compound & symmetry & system & functional & remark & result \\
\hline
InGaZnO$_4$ in the amorphous state & - & In atom (neighbours O at 2.12, 2.19, 2.19, 2.21 and 2.28 Å; H at 1.79 Å; nearest metal Ga at 2.96 Å; 1.79 Å from the defect) at interstitial H (charge -1; as H on metal; nearest metals In at 1.8 Å, In at 1.8 Å, Ga at 2.7 Å, Ga at 3.1 Å and In at 3.2 Å) & HSE06 ΔSCF on r2SCAN geometries & not checked against measurements; a learned potential made the glass; usually not the lowest form at this charge; without the cell's charged background, about 0.2 eV higher per unit of positive charge & core-level In 3d binding-energy shift (relative to its element's mean in the defect-free film) -0.37 eV \\
amorphous In-Ga-Zn oxide (In:Ga:Zn = 1:3:2) & - & In atom (neighbours O at 2.18, 2.24 and 2.29 Å; H at 1.86 Å; nearest metal Zn at 2.68 Å; 1.86 Å from the defect) at an O vacancy holding one H (charge -1; as H on metal; the missing O was bonded to 2 In, 1 Ga and 1 Zn; nearest metals In at 2.0 Å, In at 2.2 Å, Ga at 2.2 Å, Zn at 2.3 Å and Ga at 3.5 Å) & HSE06 ΔSCF on r2SCAN geometries & not checked against measurements; a learned potential made the glass; metals trap two of the electrons, and in HSE06 such forms are almost never as stable as charge +1; without the cell's charged background, about 0.2 eV higher per unit of positive charge & core-level In 3d binding-energy shift (relative to its element's mean in the defect-free film) 0.15 eV \\
In$_2$O$_3$ in the amorphous state & - & In atom (neighbours O at 2.10, 2.18, 2.22 and 2.32 Å; H at 1.78 Å; nearest metal In at 3.27 Å; 1.77 Å from the defect) at an O vacancy holding one H (charge +1; as H on metal; the missing O was bonded to 4 In; nearest metals In at 1.8 Å, In at 2.6 Å, In at 2.6 Å, In at 3.6 Å and In at 3.6 Å) & LAK ΔSCF on r2SCAN geometries & not checked against measurements; a learned potential made the glass; includes a lasting rearrangement of the glass; without the cell's charged background, about 0.2 eV higher per unit of positive charge & core-level In 3d binding-energy shift (relative to its element's mean in the defect-free film) 0.03 eV \\
amorphous In-Ga-Zn-O (In:Ga:Zn = 3:1:2) & - & In atom (neighbours O at 2.03, 2.08, 2.10, 2.16 and 2.49 Å; nearest metal Zn at 3.25 Å), sample 3, generated by quenching, no defect introduced & LAK ΔSCF on r2SCAN geometries & not checked against measurements; a learned potential made the glass & core-level In 3d binding-energy shift (relative to its element's mean in the defect-free film) -0.17 eV \\
amorphous In-Ga-Zn-O (In:Ga:Zn = 4:1:1) & - & In atom (neighbours O at 2.06, 2.14, 2.14, 2.25 and 2.27 Å; H at 1.95 Å; nearest metal In at 3.20 Å; 1.95 Å from the defect) at an O vacancy holding two H (charge 0; as two H on metals; the missing O was bonded to 3 In and 1 Zn; nearest metals In at 2.1 Å, In at 2.1 Å, In at 2.1 Å, In at 3.3 Å and In at 3.8 Å) & LAK ΔSCF on r2SCAN geometries & not checked against measurements; a learned potential made the glass; includes a lasting rearrangement of the glass & core-level In 3d binding-energy shift (relative to its element's mean in the defect-free film) -0.55 eV \\
amorphous In-Ga-Zn-O (In:Ga:Zn = 10:1:1) & - & In atom (with a share of the trapped electrons; neighbours O at 2.16, 2.22, 2.31 and 2.41 Å; nearest metal In at 3.19 Å; 1.85 Å from the defect) at an O vacancy (charge 0; the missing O was bonded to 3 In; nearest metals In at 1.9 Å, In at 2.0 Å, In at 2.3 Å, In at 3.5 Å and In at 3.8 Å) & LAK ΔSCF on r2SCAN geometries & not checked against measurements; a learned potential made the glass; it may ionize in a larger cell & core-level In 3d binding-energy shift (relative to its element's mean in the defect-free film) -0.36 eV \\
amorphous In-Ga-Zn-O (In:Ga:Zn = 5:1:6) & - & metal atom (of those within 4 Å) whose 1s level changes most at interstitial H (charge +1) & LAK ΔSCF on r2SCAN geometries & not checked against measurements; a learned potential made the glass; without the cell's charged background, about 0.2 eV higher per unit of positive charge; some sites include a lasting rearrangement of the glass & core-level In 3d binding-energy shift (relative to its element's mean in the defect-free film, mean over 8 sites where that is In) 0.42 eV; core-level In 3d binding-energy shift (relative to its element's mean in the defect-free film, lowest of 8 sites where that is In) 0.08 eV; core-level In 3d binding-energy shift (relative to its element's mean in the defect-free film, highest of 8 sites where that is In) 0.97 eV; core-level Zn 2p binding-energy shift (relative to its element's mean in the defect-free film, mean over 8 sites where that is Zn) 0.17 eV; core-level Zn 2p binding-energy shift (relative to its element's mean in the defect-free film, lowest of 8 sites where that is Zn) -0.58 eV; core-level Zn 2p binding-energy shift (relative to its element's mean in the defect-free film, highest of 8 sites where that is Zn) 0.61 eV \\
amorphous SiO2 on amorphous InGaZnO4 (model 2) & - & In atom (bonded to 5 O at 2.04 to 2.47 Å and 1 F at 2.19 Å; bonded to the added F; at the interface) at an O vacancy with added 2 F (charge 0; 2.0 Å into the amorphous InGaZnO4 from the interface) in a stack & r2SCAN ΔSCF on HSE06 geometries & atoms' shifts narrowly missed their lab check; one small model of the interface & core-level In 3d binding-energy shift (relative to the mean line inside the amorphous InGaZnO4 without the defect) 0.33 eV \\
amorphous InGaO_x (In/Ga = 1/5) & - & In atom (neighbours O at 2.07, 2.08, 2.13, 2.15 and 2.15 Å; nearest metal Ga at 2.93 Å; 3.0 Å from the defect) at an O vacancy (charge +2; the missing O was bonded to 2 In and 2 Ga; nearest metals Ga at 2.0 Å, In at 2.4 Å, In at 3.0 Å, Ga at 3.1 Å and In at 3.3 Å) & LAK ΔSCF on r2SCAN geometries & not checked against measurements; a learned potential made the glass; includes a lasting rearrangement of the glass; without the cell's charged background, about 0.2 eV higher per unit of positive charge & core-level In 3d binding-energy shift (relative to its element's mean in the defect-free film) 0.38 eV \\
amorphous In-Ga-Zn oxide (In:Ga:Zn = 2:2:1) & - & In atom (neighbours O at 2.12, 2.14, 2.22, 2.23, 2.24 and 2.29 Å; nearest metal Ga at 3.03 Å; 3.29 Å from the defect) at interstitial H (charge +1; as a hydroxyl; nearest metals Ga at 2.4 Å, In at 2.5 Å, Ga at 2.7 Å, Ga at 2.8 Å and In at 3.2 Å) & HSE06 ΔSCF on r2SCAN geometries & not checked against measurements; a learned potential made the glass; without the cell's charged background, about 0.2 eV higher per unit of positive charge & core-level In 3d binding-energy shift (relative to its element's mean in the defect-free film) -0.19 eV \\
amorphous In-Ga-Zn-O (In:Ga:Zn = 2:1:1) & - & In atom (with a share of the trapped electrons; neighbours O at 2.18, 2.20, 2.22 and 2.23 Å; nearest metal In at 3.09 Å; 2.04 Å from the defect) at an O vacancy (charge 0; the missing O was bonded to 3 In and 1 Zn; nearest metals In at 1.8 Å, In at 2.0 Å, Zn at 2.1 Å, In at 2.6 Å and Ga at 3.3 Å) & HSE06 ΔSCF on r2SCAN geometries & not checked against measurements; a learned potential made the glass & core-level In 3d binding-energy shift (relative to its element's mean in the defect-free film) -0.28 eV \\
CuAu-I ordered InGaAs2 & P-4m2 & Cu on Ga's site, In and Ga in alternate (001) planes (the real alloy is mostly random), charge -2, atom: In with 4 As at 2.59 to 2.65 Å, 4.1 Å from the defect & PBEsol ΔSCF on r2SCAN geometries & such values missed their lab check, which had only other elements; one k-point can split like atoms by about 0.3 eV & core-level In 3d binding-energy shift (relative to the perfect crystal) -0.48 eV \\